Compound  Functional  Remark  Bond dissociation energy at 0 K [eV]
gas-phase dissociation BMe2(NSi2H6) → BMe(NSi2H6) + CH3  CCSD(T)//ωB97X-D3(BJ)  not checked against measurements  4.32